When Ag₂CaBa₂S₄ (#12) is calculated with HSE, the formation energy is -1.6 eV per atom.